First-principles data

MgHg3S2Se2 (space group R3m) was studied in DFT (LDA), where its volume per atom equals 25.6 Å^3/atom.